Compound	System	Theory	Remark	Thermochemical threshold at 0 K [eV]
CClBr⁺ + I + 2e⁻ channel in electron ionization of gaseous CClBrI	-	CCSD(T)//ωB97X-D3(BJ)	not checked against measurements	10.61
the gas-phase dissociative ionization e⁻ + NBr2 → NBr + Br⁺ + 2 e⁻	-	r²SCAN-D4//ωB97X-D3(BJ)	not checked against measurements	13.45
gas-phase dissociative electron attachment e⁻ + InH(OtBu) → In(OtBu)⁻ + H	-	CCSD(T)//ωB97X-D3(BJ)	not checked against measurements	0.68
the gas-phase dissociative electron attachment e⁻ + In(OAc)3 → In(OAc)2⁻ + OAc	-	r²SCAN-D4//ωB97X-D3(BJ)	not checked against measurements	1.31
gas-phase dissociative electron attachment e⁻ + TMDSO → CH3SiHOSiH(CH3)2 + CH3⁻	parent molecule: 1,1,3,3-tetramethyldisiloxane	B2GP-PLYP-D3(BJ)//ωB97X-D3(BJ)	not checked against measurements	3.92
neutral loss of CF3 on electron ionization of gaseous Ga(CF3)3 (products: Ga(CF3)2⁺ + CF3 + 2 e⁻)	-	PBE0-D3(BJ)//ωB97X-D3(BJ)	not checked against measurements	10.64
the gas-phase dissociative ionization e⁻ + TaOF3 → TaF3⁺ + O + 2 e⁻	-	r²SCAN-D4//ωB97X-D3(BJ)	not checked against measurements	16.22
gas-phase dissociative electron attachment e⁻ + guan → (CH3)2CHNC(N(CH3)2)NC(CH3)2 + H⁻	parent molecule: the neutral radical of the N,N'-diisopropyl-2-dimethylamidoguanidinato ligand	B2GP-PLYP-D3(BJ)//ωB97X-D3(BJ)	not checked against measurements	0.43